Computed values

amorphous InGaZnO4 with a low mass density of 4.75 g cm⁻³, O atom (bonded to 2 Ga and 1 Zn; 2.74 Å from the defect) at interstitial H (charge -1; as a hydroxyl; nearest metals Zn at 2.5 Å, In at 2.8 Å, Ga at 2.9 Å, In at 2.9 Å and Ga at 3.5 Å) / LAK on r²SCAN geometries (remark: such values missed their lab check; a learned potential made the glass; it may ionize in a larger cell; metals trap two of the electrons, and in HSE06 such forms are almost never as stable as charge +1; includes a lasting rearrangement of the glass) / quadrupole coupling C_Q of ¹⁷O: 5.02 MHz